| Crystal | Symmetry | System | Theory | Remark | Result |
|---|---|---|---|---|---|
| I/Cu(110) with 1.4 I atoms nm⁻² adsorbed on the originally clean surface | - | reaction 1/2 I2(g) → I(surface), surface unit cell of 0.72 nm² | r2SCAN+rVV10 | this method missed its lab check | mean reaction energy (from zero up to this coverage) -2.26 eV |
| a-InGaZnO4 (cooling rate 270 K/ps) | - | O atom (bonded to 1 In and 2 Ga; 3.51 Å from the defect) at an O vacancy holding one H (charge -1; as H on metal; the missing O was bonded to 1 In, 1 Ga and 1 Zn; nearest metals Zn at 1.5 Å, Ga at 2.0 Å, In at 2.8 Å, In at 3.2 Å and Ga at 3.3 Å) | DFT (r2SCAN) | such values missed their lab check; a learned potential made the glass; it may ionize in a larger cell; metals trap two of the electrons, and in HSE06 such forms are almost never as stable as charge +1 | quadrupole coupling C_Q of ¹⁷O 5.28 MHz; field-gradient asymmetry η 0.30 |
| the gas-phase dissociative ionization e⁻ + InMe3(NH3) → InMe2(NH3)⁺ + CH3 + 2 e⁻ | - | - | ωB97M-V//ωB97X-D3(BJ) | not checked against measurements | thermochemical threshold energy at 0 K 7.89 eV |
| tetragonal Al2Cu | I4/mcm, #140 | aluminum atoms randomly occupying copper lattice sites, defect-to-lattice-site ratio 11.9:100, corresponding to 36% of the copper positions | LDA on PBEsol geometries | - | density of states at the Fermi level 0.29 states/(eV atom) |
| amorphous Ga-Zn mixed oxide with a molar Ga-to-Zn ratio of 1:5 | - | Ga atom (bonded to 4 O; 3.69 Å from the defect) at interstitial H (charge -1; as H on metal; nearest metals Zn at 1.6 Å, Zn at 1.7 Å, Zn at 2.2 Å, Zn at 2.8 Å and Zn at 3.2 Å) | LAK on r2SCAN geometries | such values missed their lab check; a learned potential made the glass; usually not the lowest form at this charge; includes a lasting rearrangement of the glass | quadrupole coupling C_Q of ⁷¹Ga 17.7 MHz |
| an isolated pair of neutral S and La atoms | - | lowest electronic state found, relative to the separate atoms | scalar-relativistic ωB97M-V | not checked against measurements | interaction energy (0.25 Å apart) 9319.3 eV; interaction energy (0.3 Å apart) 6147.3 eV; interaction energy (0.35 Å apart) 4132.1 eV; interaction energy (0.4 Å apart) 2890.6 eV; interaction energy (0.45 Å apart) 2097.5 eV; interaction energy (0.5 Å apart) 1567.3 eV |
| amorphous In-Zn mixed oxide with a molar In-to-Zn ratio of 1:5 | - | Zn atom (bonded to 4 O; 2.39 Å from the defect) at interstitial H (charge +1; as a hydroxyl; nearest metals Zn at 2.3 Å, Zn at 2.4 Å, Zn at 2.4 Å, Zn at 2.5 Å and Zn at 2.9 Å) | LAK on r2SCAN geometries | such values missed their lab check; a learned potential made the glass; includes a lasting rearrangement of the glass | quadrupole coupling C_Q of ⁶⁷Zn -17.1 MHz |
| atomic H adsorbed on Si-terminated CoSi2(111) precovered with 8.1 Cl per nm² | - | 1.12 nm² cell | rev-vdW-DF2 | the surface itself rearranges | net Bader charge on the adsorbate -0.12 e; work function change on adsorption -0.04 eV; highest harmonic wavenumber of the adsorbate 2022 cm-1 |
| aqueous conversion of [Ce(HO2)3(H2O)4]⁺ (roughly bicapped square antiprismatic, singlet, ligand bound by 3 O and 3 OH, protonated at coordinated O ×3) to [Ce(HO2)3(H2O)3]⁺ (tricapped trigonal prismatic, singlet, ligand bound by 3 O and 3 OH, protonated at coordinated O ×3) | - | balanced by liquid water; ligand, in any protonation state: peroxide | ωB97M-V/SMD//B3LYP-D4 with no outer waters | not checked against measurements | standard Gibbs energy change at 25 °C 1.9 kJ/mol |
| α-quartz SiO2 | - | vacancy-H pair (v_O–H_i), q = -1, point group C1 | HSE06 at r2SCAN's lattice | - | bond length H-Si (at the defect) 1.524 Å |
| the aqueous cleavage of the Si-Br bond of Si(SiH3)3-Br (a cluster model of silicon after a halogen's etch) by water (helped by H3PO4) | - | 3 further explicit waters, etchant at 1 mol/L, associative path | ωB97M-V/C-PCM//B3LYP-D4 | this method missed its lab check | Gibbs energy of the reactant complex relative to the separated reactants (25 °C) 26.4 kJ/mol; Gibbs energy of the intermediate relative to the separated reactants (adduct, 25 °C) 22.6 kJ/mol; Gibbs energy of the second transition state relative to the separated reactants (Si-Br breaks and 2 H transfers, 25 °C) 34.8 kJ/mol; Gibbs energy of the product complex relative to the separated reactants (25 °C) 12.9 kJ/mol |
| near-interfacial O-site N in a heterostructure of amorphous Al2O3 on bixbyite-phase In2O3(001) | - | distance to interface 1: 7.2 Å, bixbyite In2O3 side | DFT (r2SCAN) | one site in one model; includes a wider rearrangement of the stack; the same calculation in HSE06 missed its lab check | transition level above valence band of bixbyite In2O3 (+3/+2) 0.32 eV |